{"compound": "otherwise clean InN(10-10)", "system": "reaction C2H5* → H* + C2H4(g) (β-hydride elimination; the group's β H atom goes to a surface N atom that is three or more bonds from its site) at two bonded surface atoms (In-C2H5 and N-H), 1.61 nm² cell", "method": "RPBE//r2SCAN+rVV10", "remark": "not checked against measurements", "net reaction energy to the desorbed, separated products [eV]": -0.01, "reaction energy, final state = products on the surface before desorption [eV]": -0.01, "ΔE_des of the gaseous product [eV]": 0.00}
{"compound": "TS-4 in the F⁻ etching of SiO2 in water, modelled as Si-O bond cleavage in the SiF3-OSiH3 cluster", "system": "2 further explicit waters, etchant at 1 mol/L, associative path; at this point: Si-O breaks", "method": "ωB97M-V/SMD//B3LYP-D4", "Wiberg bond index (WBI) for the Si-O bond to the departing group": 0.09, "IAO-derived charge of the silicon center [e]": 2.02, "IAO charge on the leaving O [e]": -0.90}
{"compound": "SiH3SiH2 adsorbed on Ru/Si-terminated CsCl-type RuSi(110) precovered with 6.2 CO per nm²", "system": "0.97 nm² cell", "method": "rev-vdW-DF2", "remark": "this method missed its lab check on clean surfaces; a bond is so stretched that an adsorbate may be little more than its pieces; an adsorbed state may be short-lived", "adsorption energy penalty vs. the clean surface (positive = weaker binding) [eV]": 1.24}
{"compound": "a-In-Zn-O (cation ratio In:Zn = 2:1)", "system": "Zn atom (neighbours O at 1.96, 2.07, 2.14 and 2.16 Å; H at 1.82 Å; nearest metal Zn at 2.96 Å; 1.82 Å from the defect) at two interstitial H from a split H2 (charge 0; as one H on metal and a hydroxyl; the metals nearest to either H are Zn at 1.8 Å, In at 2.0 Å, Zn at 2.5 Å, In at 2.6 Å and In at 2.6 Å)", "method": "r2SCAN meta-GGA", "remark": "not checked against measurements; a learned potential made the glass; with the core hole its sign may differ", "initial-state contribution to the Zn 1s binding energy shift from the average over Zn atoms in the defect-free film [eV]": 0.23, "defect-induced initial-state shift in the Zn 1s binding energy of the same atom [eV]": -0.03}
{"compound": "amorphous In-Ga-Zn oxide (In:Ga:Zn = 5:1:3)", "system": "O atom (neighbours Zn at 1.90 Å (which has 4 O), Zn at 2.01 Å (4 O), Zn at 2.03 Å (4 O), In at 2.29 Å (5 O); 3.36 Å from the defect) at an O vacancy (charge +2; the missing O was bonded to 2 In and 2 Zn; nearest metals In at 2.1 Å, Zn at 2.4 Å, In at 2.6 Å, Zn at 2.8 Å and Zn at 2.8 Å)", "method": "r2SCAN meta-GGA", "remark": "not checked against measurements; a learned potential made the glass; includes a lasting rearrangement of the glass; without the cell's charged background, about 0.2 eV higher per unit of positive charge; with the core hole its sign may differ", "initial-state contribution to the O 1s binding energy shift from the average over O atoms in the defect-free film [eV]": -0.21, "defect-induced initial-state shift in the O 1s binding energy of the same atom [eV]": 0.35}
{"compound": "anatase TiO2", "system": "Cr_Ti, net spin 1 μB at charge +1 and 2 μB at charge 0", "method": "DD-r2SCAN", "remark": "such values missed their lab check", "FWHM at 0 K of the luminescence from electron capture by a centre of charge +1 [eV]": 0.57}
{"compound": "Ca-substituted wurtzite ZnO (50% cation-site substitution)", "system": "stress-free, one quasi-random Zn24Ca24O48 cell", "method": "DFT-LDA", "remark": "not checked against measurements", "electromechanical coupling factor kt² [%]": 33.0}
{"compound": "Cl_i in a melt-quenched a-InGaZnO4 model, dT/dt = -270 K/ps during the quench", "method": "r2SCAN meta-GGA", "remark": "a learned potential made the glass; not checked against measurements; a lower hop is often missed; one hop doesn't show how mobile it is", "standard deviation over sites of the lowest single-hop barrier for Cl migration, charge -1 [eV]": 0.47}
{"compound": "zinc-blende GaAs", "space_group": "F-43m", "system": "Sn on Ga's site next to a vacancy of Ga, charge 0, spin 1, about Cs symmetry, nucleus: As with 3 Ga at 2.44 to 2.46 Å, 3.71 Å from the atom with the most spin, mean of 2 alike", "method": "PBEsol on HSE06 geometries", "remark": "probably depends on the cell's size; the isotropic part lacks core polarization; in a test radical the isotropic part was over 25% off the all-electron value", "Fermi contact hyperfine constant of ⁷⁵As [MHz]": 137, "⁷⁵As anisotropic hyperfine constant b (A∥ = a + 2b) [MHz]": 34.7}
{"compound": "a-In-Zn-O (cation ratio In:Zn = 5:1)", "system": "In atom (bonded to 5 O; 3.99 Å from the defect) at interstitial H (charge -1; as H on metal; nearest metals In at 1.9 Å, In at 2.0 Å, In at 2.9 Å, Zn at 3.1 Å and Zn at 3.4 Å)", "method": "HSE06 on r2SCAN geometries", "remark": "such values missed their lab check, which had only other elements; a learned potential made the glass; usually not the lowest form at this charge; the sign means little, as η is near 1", "¹¹⁵In NMR quadrupolar coupling parameter C_Q [MHz]": 149}
{"compound": "clean GaN(10-10)", "system": "surface Ga atom (bonded to 3 N, and to F of the adsorbate; 0.1 Å below the adsorbate-free surface's top heavy atom; Ga-N 1.83 to 1.93 Å, Ga-adsorbate F 1.98 Å) beside intact adsorbed WF6, coverage 1.01 per nm²", "method": "PBEsol ΔSCF on r2SCAN+rVV10 geometries", "remark": "its lab check passed, but had no case like this; partly dissociated, with a bond stretched by over 18%", "Ga 2p3/2 BE shift from the substrate signal [eV]": 0.47}
{"compound": "regular Hf atom (as a self-trapping site) near the interface of La-doped HfO2/SiO2 on Si(001)", "system": "0.7 Å into the amorphous HfO2 from interface 2, the first interface of SiO2 with HfO2, at a site bonded to 5 O, Fermi level at the VBM of Si", "method": "HISS", "remark": "one site in one model; not checked against measurements", "E_f(q = 0) relative to the neutral as-built site [eV]": 0.00}